DFT (PBEsol) predicts that the (110) surface of Ca3SnSe4 in P4/mmm (14.7 Å film) has an ionization potential of 3.81 eV.

r2SCAN meta-GGA predicts that a slab model of the (001) surface of Ag4SnSe5 (about 8 Å thick, with Ti for the outermost Sn) has a work function of 5.89 eV.

HSE06 hybrid DFT predicts that the (111) facet of MgGa3 in No. 221 (9.5 Å film) (remark: doubtful: the k-mesh, or the interpolation on it, may be too coarse) has a density of states within about 0.2 eV of the Fermi level of 0.346 states/eV per atom.

PET-OMat-S (machine-learned potential) predicts that the (100) surface of In2AlPSb2 in I-4m2 (4.4 Å film) has a surface energy of 0.38 J/m2.

r²SCAN+D4 predicts that a neutral O interstitial in CaCdI4 in C2/m (36-atom cell, from the pure elements) has a formation energy of -0.45 eV.

HSE06 hybrid DFT predicts that MoCo2 in No. 194 has a density of states within about 0.4 eV of the Fermi level of 0.858 states/eV per atom.

r²SCAN+SOC predicts that the (010) surface of Tl2PdClBr3 in Amm2 (15.2 Å film) (remark: doubtful: it includes the strain energy of another functional's geometry) has a surface energy of 0.17 J/m2.

DFT (PBEsol) gives Li_Ir in Mo3Ir in No. 223 (1 in 8) (remark: doubtful) a substitution energy of 1.49 eV.

r²SCAN+D3(BJ) predicts that an ultrathin sheet of ordered Sn0.8Ge0.2S0.2Se1.8 in No. 8 (2 layers) (remark: doubtful) has an electron affinity of 5.42 eV.

r²SCAN+D3(BJ) gives Rb2PtAs2 in No. 15 a theoretical widest gap near the Fermi level of 0.829 eV and a theoretical gap between filled and empty levels of 0.829 eV.

HSE03+SOC gives the (110) facet of CaMgLa2 in No. 123 (8.5 Å film) (remark: doubtful: it includes the strain energy of another functional's geometry) a surface energy of 0.70 J/m2.

rVV10 predicts that PbMnBr4 in No. 10 has a lowest optical phonon at the zone centre (negative if imaginary) of 41.46 cm⁻¹.

HSE06 hybrid DFT gives the (010) facet of ordered Cd0.8Zn0.2Se0.2Te0.8 in No. 8 (4.5 Å film) a theoretical band gap of 2.81 eV.

r²SCAN+D3(BJ) predicts that the (010) facet of Ti3VC2N2 in No. 12 (7.5 Å film) has a surface energy of 3.58 J/m2.

r²SCAN-L gives V_Ru× in SrPdRuGe2 in No. 119 (25-atom cell, from the pure elements) (remark: doubtful: it includes the strain energy of another functional's geometry) a formation energy of 0.94 eV.

RS-DDH predicts that V_Ga× in AgGaSe2O8 in No. 12 (48-atom cell) has a theoretical widest gap near the Fermi level of 2.254 eV, a net spin moment of the cell of 3 μB and a largest spin moment on one atom of 0.596 μB.

r2SCAN meta-GGA gives V_Mg× in BaMgCu in No. 129 (24-atom cell) a density of states within about 0.4 eV of the Fermi level of 0.701 states/eV per atom.

PET-MAD-S 1.6 (machine-learned potential) gives Hf5C4N in C2/m a bulk modulus of 225 GPa.

HSE06+D3(BJ) predicts that N_O (site 3 of 6) in CdSn3Zn2O6 in No. 6 (1 in 12) has a theoretical widest gap near the Fermi level of 0.466 eV and a theoretical gap between filled and empty levels of 0.000 eV.

PET-OMat-S (machine-learned potential) predicts that YCuMoWO8 in P1 has a shear modulus (Hill average) of 46.22 GPa, a Young's modulus (Hill average) of 117.4 GPa, a highest zone-centre vibration of the computed cell of 847.1 cm⁻¹, an energy of mixing from YCuW2O8 and YCuMo2O8 in the P-1 structure of -1.742 meV/atom, a Poisson's ratio (Hill average) of 0.270 and a longitudinal speed of sound in a polycrystal of 5.018 km/s.

r2SCAN meta-GGA predicts that the (010) facet of Ba2SrPd in No. 71 (12.1 Å film) has a surface energy of 0.38 J/m2.

r2SCAN meta-GGA gives V_Zn× (site 1 of 2) in ordered Mg0.375Cd0.375Zn0.25S in No. 81 (32-atom cell) a net spin moment of the cell of 2 μB and a largest spin moment on one atom of 0.346 μB.

HSE06 hybrid DFT gives the (110) facet of Ag7Cu in No. 123 (10.1 Å film) (remark: doubtful: it includes the strain energy of another functional's geometry) a surface energy of 0.86 J/m2.

r2SCAN meta-GGA predicts that Ge_Sn (10-fold site) in Au7In6Sn2 in No. 146 (1 in 4) has a density of states within about 0.4 eV of the Fermi level of 0.357 states/eV per atom.